Formula	Space group	System	Functional	Remark	Result
Pd3Au2In2	C2/m	-	LDA	doubtful: it includes the strain energy of another functional's geometry	enthalpy of formation -0.39 eV/atom
ordered PbTe0.5Se0.5	P4/mmm	using the Ba2TeSe cell parameters	EV93	-	D(E) averaged from about 0.2 eV below to about 0.2 eV above E_F 0.424 states/eV per atom; average band velocity magnitude at E_F 2.974 10⁵ m/s
TiNi6Pb	P4/mmm	on the lattice of TiNi6Ge	HSE06	-	D(E) averaged from about 0.2 eV below to about 0.2 eV above E_F 0.162 states/eV per atom; polycrystalline shear modulus in the Voigt-Reuss-Hill approximation 118.7 GPa; aggregate Young's modulus Y (VRH) 312.8 GPa; elastic stiffness coefficient c11 404.1 GPa; elastic stiffness coefficient c12 225.8 GPa; elastic stiffness coefficient c13 230.9 GPa
Sr2CrNbO6	C2/m	ferromagnetic	PBEsol	-	bulk modulus B_0 180 GPa
Hf5Fe	C2/m	-	PBEsol	-	V/N 19.3 Å³ per atom
Hf2ZrGeO8	P-42m	-	r2SCAN	-	enthalpy of formation -3.38 eV/atom
AgAu3Al4O8	R-3m	-	r2SCAN	-	bulk modulus B_0 189 GPa
ScMn2In4	I4/mmm	-	PBEsol	-	enthalpy of formation 0.03 eV/atom
Hf3NbC3N	Amm2	on the lattice of Hf3ZrC3N	r2SCAN	-	D(E) averaged from about 0.2 eV below to about 0.2 eV above E_F 0.268 states/eV per atom
K2FeRuO6	R3m	-1.5% uniaxial strain along [0001]	SevenNet-l3i5 (machine-learned potential)	-	V/N 14.5 Å³ per atom
BaPbPCl	R3m	-	PBEsol	-	V/N 31.2 Å³ per atom
Sc4AsTeSeS	Imma	Imma order with 100% unlike pairs	LDA	-	transverse wave speed c_T in a polycrystalline solid 3.334 km/s; Debye characteristic temperature from elastic data 409.6 K